Simulation summary

Si0.5Ge0.5(100)-2×1 surface with one hydrogen atom bonded to each end of every dimer, reaction Mo(CO)6 → Mo(CO)5* + CO, 1.22 nm² cell / ωB97M-V//r2SCAN+rVV10 (remark: r2SCAN+rVV10 missed its lab check on barriers; one random arrangement of the alloy) / activation energy Ea referenced to the adsorbed state: 1.36 eV / ETS − E(separated reactants): 0.84 eV
reduced-density amorphous InGaZnO4 (ρ = 5.24 g cm⁻³), 10 O atoms (those within 4 Å of the defect) at an O vacancy (charge 0; the missing O was bonded to 2 Ga and 1 Zn; nearest metals Ga at 1.5 Å, Ga at 1.6 Å, Zn at 1.9 Å, Zn at 3.1 Å and Ga at 3.7 Å) / r²SCAN (remark: not checked against measurements; a learned potential made the glass) / mean initial-state O 1s core-level shift (CLS) in binding energy vs. the same atoms without the defect: 0.10 eV